{"compound": "gaseous CH3NHCHCH2", "system": "10 Pa in 100 Pa of N2", "method": "unimolecular rate theory on ωB97M(2)//PBE0-D3(BJ)", "remark": "the same calculation in ωB97M-V missed its lab check on main-group rates; faster routes may be missing", "log k upper limit (base 10, k in s⁻¹) for total one-step unimolecular decomposition at 100 °C": -24.3, "log k upper limit (base 10, k in s⁻¹) for total one-step unimolecular decomposition at 200 °C": -15.3, "log k upper limit (base 10, k in s⁻¹) for total one-step unimolecular decomposition at 300 °C": -9.5, "log k upper limit (base 10, k in s⁻¹) for total one-step unimolecular decomposition at 400 °C": -5.4, "lower bound on the temperature at which the total one-step unimolecular decomposition rate reaches 0.01 s⁻¹ [°C]": 525}
{"compound": "gaseous WOI3", "system": "10 Pa in 100 Pa of N2", "method": "unimolecular rate theory on CCSD(T)//PBE0-D3(BJ)", "remark": "the same calculation in ωB97M-V missed its lab check on main-group rates", "log k upper limit (base 10, k in s⁻¹) for total one-step unimolecular decomposition at 100 °C": -17.7, "log k upper limit (base 10, k in s⁻¹) for total one-step unimolecular decomposition at 200 °C": -11.0, "log k upper limit (base 10, k in s⁻¹) for total one-step unimolecular decomposition at 300 °C": -6.9, "log k upper limit (base 10, k in s⁻¹) for total one-step unimolecular decomposition at 400 °C": -4.0, "lower bound on the temperature at which the total one-step unimolecular decomposition rate reaches 0.01 s⁻¹ [°C]": 500}
{"compound": "gaseous O3", "system": "10 Pa in 100 Pa of N2", "method": "unimolecular rate theory on CCSD(T)//PBE0-D3(BJ)", "remark": "the same calculation in ωB97M-V missed its lab check on main-group rates; the program warned about an electronic state", "log k upper limit (base 10, k in s⁻¹) for total one-step unimolecular decomposition at 100 °C": -4.9, "log k upper limit (base 10, k in s⁻¹) for total one-step unimolecular decomposition at 200 °C": -2.1, "log k upper limit (base 10, k in s⁻¹) for total one-step unimolecular decomposition at 300 °C": -0.3, "log k upper limit (base 10, k in s⁻¹) for total one-step unimolecular decomposition at 400 °C": 0.9, "lower bound on the temperature at which the total one-step unimolecular decomposition rate reaches 0.01 s⁻¹ [°C]": 205}
{"compound": "gaseous Cu(P(CH3)3)(acac)", "system": "10 Pa in 100 Pa of N2, acac: acetylacetonate", "method": "unimolecular rate theory on r²SCAN-D4//PBE0-D3(BJ)", "remark": "the same calculation in ωB97M-V missed its lab check on main-group rates", "log k upper limit (base 10, k in s⁻¹) for total one-step unimolecular decomposition at 100 °C": -10.5, "log k upper limit (base 10, k in s⁻¹) for total one-step unimolecular decomposition at 200 °C": -4.5, "log k upper limit (base 10, k in s⁻¹) for total one-step unimolecular decomposition at 300 °C": -0.6, "log k upper limit (base 10, k in s⁻¹) for total one-step unimolecular decomposition at 400 °C": 2.1, "lower bound on the temperature at which the total one-step unimolecular decomposition rate reaches 0.01 s⁻¹ [°C]": 260}
{"compound": "gaseous IrH(CO)4", "system": "10 Pa in 100 Pa of N2", "method": "unimolecular rate theory on PBE0-D3(BJ)", "remark": "the same calculation in ωB97M-V missed its lab check on main-group rates", "log k upper limit (base 10, k in s⁻¹) for total one-step unimolecular decomposition at 100 °C": 0.5, "log k upper limit (base 10, k in s⁻¹) for total one-step unimolecular decomposition at 200 °C": 3.1, "log k upper limit (base 10, k in s⁻¹) for total one-step unimolecular decomposition at 300 °C": 4.6, "log k upper limit (base 10, k in s⁻¹) for total one-step unimolecular decomposition at 400 °C": 5.4, "lower bound on the temperature at which the total one-step unimolecular decomposition rate reaches 0.01 s⁻¹ [°C]": 45}
{"compound": "gaseous NbI4", "system": "10 Pa in 100 Pa of N2", "method": "unimolecular rate theory on PBE0-D3(BJ)", "remark": "the same calculation in ωB97M-V missed its lab check on main-group rates", "log k upper limit (base 10, k in s⁻¹) for total one-step unimolecular decomposition at 100 °C": -21.2, "log k upper limit (base 10, k in s⁻¹) for total one-step unimolecular decomposition at 200 °C": -13.7, "log k upper limit (base 10, k in s⁻¹) for total one-step unimolecular decomposition at 300 °C": -9.0, "log k upper limit (base 10, k in s⁻¹) for total one-step unimolecular decomposition at 400 °C": -5.8, "lower bound on the temperature at which the total one-step unimolecular decomposition rate reaches 0.01 s⁻¹ [°C]": 585}
{"compound": "gaseous Rh(Me-amd)(CO)2", "system": "10 Pa in 100 Pa of N2, Me-amd: N,N'-dimethylacetamidinate", "method": "unimolecular rate theory on r²SCAN-D4//PBE0-D3(BJ)", "remark": "the same calculation in ωB97M-V missed its lab check on main-group rates", "log k upper limit (base 10, k in s⁻¹) for total one-step unimolecular decomposition at 100 °C": -15.8, "log k upper limit (base 10, k in s⁻¹) for total one-step unimolecular decomposition at 200 °C": -8.7, "log k upper limit (base 10, k in s⁻¹) for total one-step unimolecular decomposition at 300 °C": -4.0, "log k upper limit (base 10, k in s⁻¹) for total one-step unimolecular decomposition at 400 °C": -0.7, "lower bound on the temperature at which the total one-step unimolecular decomposition rate reaches 0.01 s⁻¹ [°C]": 360}
{"compound": "gaseous Ru(CH2CHCH2)2(cod)", "system": "10 Pa in 100 Pa of N2, cod: 1,5-cyclooctadiene", "method": "unimolecular rate theory on CCSD(T)//PBE0-D3(BJ)", "remark": "the same calculation in ωB97M-V missed its lab check on main-group rates; faster routes may be missing", "log k upper limit (base 10, k in s⁻¹) for total one-step unimolecular decomposition at 100 °C": -13.2, "log k upper limit (base 10, k in s⁻¹) for total one-step unimolecular decomposition at 200 °C": -6.0, "log k upper limit (base 10, k in s⁻¹) for total one-step unimolecular decomposition at 300 °C": -1.3, "log k upper limit (base 10, k in s⁻¹) for total one-step unimolecular decomposition at 400 °C": 2.0, "lower bound on the temperature at which the total one-step unimolecular decomposition rate reaches 0.01 s⁻¹ [°C]": 285}
{"compound": "gaseous PhMe", "system": "10 Pa in 100 Pa of N2", "method": "unimolecular rate theory on PBE0-D3(BJ)", "remark": "the same calculation in ωB97M-V missed its lab check on main-group rates; faster routes may be missing", "log k upper limit (base 10, k in s⁻¹) for total one-step unimolecular decomposition at 100 °C": -34.5, "log k upper limit (base 10, k in s⁻¹) for total one-step unimolecular decomposition at 200 °C": -23.8, "log k upper limit (base 10, k in s⁻¹) for total one-step unimolecular decomposition at 300 °C": -16.7, "log k upper limit (base 10, k in s⁻¹) for total one-step unimolecular decomposition at 400 °C": -11.8, "lower bound on the temperature at which the total one-step unimolecular decomposition rate reaches 0.01 s⁻¹ [°C]": 750}
{"compound": "gaseous RhH(PF3)4", "system": "10 Pa in 100 Pa of N2", "method": "unimolecular rate theory on ωB97M-V//PBE0-D3(BJ)", "remark": "this method missed its lab check on main-group rates", "log k upper limit (base 10, k in s⁻¹) for total one-step unimolecular decomposition at 100 °C": 3.2, "log k upper limit (base 10, k in s⁻¹) for total one-step unimolecular decomposition at 200 °C": 6.1, "log k upper limit (base 10, k in s⁻¹) for total one-step unimolecular decomposition at 300 °C": 6.6, "log k upper limit (base 10, k in s⁻¹) for total one-step unimolecular decomposition at 400 °C": 6.8}
{"compound": "gaseous RhF5", "system": "10 Pa in 100 Pa of N2", "method": "unimolecular rate theory on ωB97M-V//PBE0-D3(BJ)", "remark": "this method missed its lab check on main-group rates", "log k upper limit (base 10, k in s⁻¹) for total one-step unimolecular decomposition at 100 °C": -3.9, "log k upper limit (base 10, k in s⁻¹) for total one-step unimolecular decomposition at 200 °C": -0.4, "log k upper limit (base 10, k in s⁻¹) for total one-step unimolecular decomposition at 300 °C": 1.7, "log k upper limit (base 10, k in s⁻¹) for total one-step unimolecular decomposition at 400 °C": 3.0, "lower bound on the temperature at which the total one-step unimolecular decomposition rate reaches 0.01 s⁻¹ [°C]": 145}
{"compound": "gaseous Si(CH3)3(N(CH3)2)", "system": "10 Pa in 100 Pa of N2", "method": "unimolecular rate theory on ωB97M-V//PBE0-D3(BJ)", "remark": "this method missed its lab check on main-group rates; faster routes may be missing", "log k upper limit (base 10, k in s⁻¹) for total one-step unimolecular decomposition at 100 °C": -29.4, "log k upper limit (base 10, k in s⁻¹) for total one-step unimolecular decomposition at 200 °C": -19.1, "log k upper limit (base 10, k in s⁻¹) for total one-step unimolecular decomposition at 300 °C": -12.3, "log k upper limit (base 10, k in s⁻¹) for total one-step unimolecular decomposition at 400 °C": -7.6, "lower bound on the temperature at which the total one-step unimolecular decomposition rate reaches 0.01 s⁻¹ [°C]": 575}
{"compound": "gaseous RuOF3", "system": "10 Pa in 100 Pa of N2", "method": "unimolecular rate theory on ωB97M(2)//PBE0-D3(BJ)", "remark": "the same calculation in ωB97M-V missed its lab check on main-group rates; a ground state's spin is unsure", "log k upper limit (base 10, k in s⁻¹) for total one-step unimolecular decomposition at 100 °C": -24.0, "log k upper limit (base 10, k in s⁻¹) for total one-step unimolecular decomposition at 200 °C": -16.0, "log k upper limit (base 10, k in s⁻¹) for total one-step unimolecular decomposition at 300 °C": -10.9, "log k upper limit (base 10, k in s⁻¹) for total one-step unimolecular decomposition at 400 °C": -7.4, "lower bound on the temperature at which the total one-step unimolecular decomposition rate reaches 0.01 s⁻¹ [°C]": 660}
{"compound": "gaseous SiCl2I2", "system": "10 Pa in 100 Pa of N2", "method": "unimolecular rate theory on r²SCAN-D4//PBE0-D3(BJ)", "remark": "the same calculation in ωB97M-V missed its lab check on main-group rates", "log k upper limit (base 10, k in s⁻¹) for total one-step unimolecular decomposition at 100 °C": -21.7, "log k upper limit (base 10, k in s⁻¹) for total one-step unimolecular decomposition at 200 °C": -14.2, "log k upper limit (base 10, k in s⁻¹) for total one-step unimolecular decomposition at 300 °C": -9.4, "log k upper limit (base 10, k in s⁻¹) for total one-step unimolecular decomposition at 400 °C": -6.2, "lower bound on the temperature at which the total one-step unimolecular decomposition rate reaches 0.01 s⁻¹ [°C]": 605}
{"compound": "gaseous Al(CH2CHCH2)Cl2", "system": "10 Pa in 100 Pa of N2", "method": "unimolecular rate theory on r²SCAN-D4//PBE0-D3(BJ)", "remark": "the same calculation in ωB97M-V missed its lab check on main-group rates", "log k upper limit (base 10, k in s⁻¹) for total one-step unimolecular decomposition at 100 °C": -12.2, "log k upper limit (base 10, k in s⁻¹) for total one-step unimolecular decomposition at 200 °C": -6.9, "log k upper limit (base 10, k in s⁻¹) for total one-step unimolecular decomposition at 300 °C": -3.4, "log k upper limit (base 10, k in s⁻¹) for total one-step unimolecular decomposition at 400 °C": -0.7, "lower bound on the temperature at which the total one-step unimolecular decomposition rate reaches 0.01 s⁻¹ [°C]": 350}
{"compound": "gaseous CoCl2", "system": "10 Pa in 100 Pa of N2", "method": "unimolecular rate theory on CCSD(T)//PBE0-D3(BJ)", "remark": "the same calculation in ωB97M-V missed its lab check on main-group rates; faster routes may be missing; a large T1 diagnostic", "log k upper limit (base 10, k in s⁻¹) for total one-step unimolecular decomposition at 100 °C": -51.0, "log k upper limit (base 10, k in s⁻¹) for total one-step unimolecular decomposition at 200 °C": -36.7, "log k upper limit (base 10, k in s⁻¹) for total one-step unimolecular decomposition at 300 °C": -27.6, "log k upper limit (base 10, k in s⁻¹) for total one-step unimolecular decomposition at 400 °C": -21.9}
{"compound": "gaseous TaI3", "system": "10 Pa in 100 Pa of N2", "method": "unimolecular rate theory on ωB97M(2)//PBE0-D3(BJ)", "remark": "the same calculation in ωB97M-V missed its lab check on main-group rates; a ground state's spin is unsure", "log k upper limit (base 10, k in s⁻¹) for total one-step unimolecular decomposition at 100 °C": -30.4, "log k upper limit (base 10, k in s⁻¹) for total one-step unimolecular decomposition at 200 °C": -21.4, "log k upper limit (base 10, k in s⁻¹) for total one-step unimolecular decomposition at 300 °C": -15.6, "log k upper limit (base 10, k in s⁻¹) for total one-step unimolecular decomposition at 400 °C": -11.6}
{"compound": "gaseous cyclo[C(CH2)CHCHCHCH]", "system": "10 Pa in 100 Pa of N2", "method": "unimolecular rate theory on ωB97M-V//PBE0-D3(BJ)", "remark": "this method missed its lab check on main-group rates; faster routes may be missing", "log k upper limit (base 10, k in s⁻¹) for total one-step unimolecular decomposition at 100 °C": -48.6, "log k upper limit (base 10, k in s⁻¹) for total one-step unimolecular decomposition at 200 °C": -34.6, "log k upper limit (base 10, k in s⁻¹) for total one-step unimolecular decomposition at 300 °C": -25.5, "log k upper limit (base 10, k in s⁻¹) for total one-step unimolecular decomposition at 400 °C": -19.1}
{"compound": "gaseous TaCl3", "system": "10 Pa in 100 Pa of N2", "method": "unimolecular rate theory on CCSD(T)//PBE0-D3(BJ)", "remark": "the same calculation in ωB97M-V missed its lab check on main-group rates; the fastest channel needs a change of spin, so may be far slower; a ground state's spin is unsure", "log k upper limit (base 10, k in s⁻¹) for total one-step unimolecular decomposition at 100 °C": -49.6, "log k upper limit (base 10, k in s⁻¹) for total one-step unimolecular decomposition at 200 °C": -36.4, "log k upper limit (base 10, k in s⁻¹) for total one-step unimolecular decomposition at 300 °C": -27.9, "log k upper limit (base 10, k in s⁻¹) for total one-step unimolecular decomposition at 400 °C": -21.9}
{"compound": "gaseous cyclo[C(CCH2)CHCHCHCH]", "system": "10 Pa in 100 Pa of N2", "method": "unimolecular rate theory on CCSD(T)//PBE0-D3(BJ)", "remark": "the same calculation in ωB97M-V missed its lab check on main-group rates; faster routes may be missing", "log k upper limit (base 10, k in s⁻¹) for total one-step unimolecular decomposition at 100 °C": -31.2, "log k upper limit (base 10, k in s⁻¹) for total one-step unimolecular decomposition at 200 °C": -21.0, "log k upper limit (base 10, k in s⁻¹) for total one-step unimolecular decomposition at 300 °C": -14.3, "log k upper limit (base 10, k in s⁻¹) for total one-step unimolecular decomposition at 400 °C": -9.6, "lower bound on the temperature at which the total one-step unimolecular decomposition rate reaches 0.01 s⁻¹ [°C]": 665}
{"compound": "gaseous Ru(EtCp)2", "system": "10 Pa in 100 Pa of N2", "method": "unimolecular rate theory on PBE0-D3(BJ)", "remark": "the same calculation in ωB97M-V missed its lab check on main-group rates", "log k upper limit (base 10, k in s⁻¹) for total one-step unimolecular decomposition at 100 °C": -26.6, "log k upper limit (base 10, k in s⁻¹) for total one-step unimolecular decomposition at 200 °C": -16.8, "log k upper limit (base 10, k in s⁻¹) for total one-step unimolecular decomposition at 300 °C": -10.4, "log k upper limit (base 10, k in s⁻¹) for total one-step unimolecular decomposition at 400 °C": -5.9, "lower bound on the temperature at which the total one-step unimolecular decomposition rate reaches 0.01 s⁻¹ [°C]": 520}
{"compound": "gaseous CH3C(CH3)NC(CH3)O", "system": "10 Pa in 100 Pa of N2", "method": "unimolecular rate theory on ωB97M(2)//PBE0-D3(BJ)", "remark": "the same calculation in ωB97M-V missed its lab check on main-group rates; faster routes may be missing", "log k upper limit (base 10, k in s⁻¹) for total one-step unimolecular decomposition at 100 °C": -25.1, "log k upper limit (base 10, k in s⁻¹) for total one-step unimolecular decomposition at 200 °C": -15.7, "log k upper limit (base 10, k in s⁻¹) for total one-step unimolecular decomposition at 300 °C": -9.5, "log k upper limit (base 10, k in s⁻¹) for total one-step unimolecular decomposition at 400 °C": -5.2, "lower bound on the temperature at which the total one-step unimolecular decomposition rate reaches 0.01 s⁻¹ [°C]": 500}
{"compound": "gaseous MoO2F", "system": "10 Pa in 100 Pa of N2", "method": "unimolecular rate theory on ωB97M(2)//PBE0-D3(BJ)", "remark": "the same calculation in ωB97M-V missed its lab check on main-group rates", "log k upper limit (base 10, k in s⁻¹) for total one-step unimolecular decomposition at 100 °C": -65.5, "log k upper limit (base 10, k in s⁻¹) for total one-step unimolecular decomposition at 200 °C": -48.9, "log k upper limit (base 10, k in s⁻¹) for total one-step unimolecular decomposition at 300 °C": -38.1, "log k upper limit (base 10, k in s⁻¹) for total one-step unimolecular decomposition at 400 °C": -30.6}
{"compound": "gaseous AlI3", "system": "10 Pa in 100 Pa of N2", "method": "unimolecular rate theory on PBE0-D3(BJ)", "remark": "the same calculation in ωB97M-V missed its lab check on main-group rates; faster routes may be missing", "log k upper limit (base 10, k in s⁻¹) for total one-step unimolecular decomposition at 100 °C": -31.3, "log k upper limit (base 10, k in s⁻¹) for total one-step unimolecular decomposition at 200 °C": -20.9, "log k upper limit (base 10, k in s⁻¹) for total one-step unimolecular decomposition at 300 °C": -15.2, "log k upper limit (base 10, k in s⁻¹) for total one-step unimolecular decomposition at 400 °C": -11.2}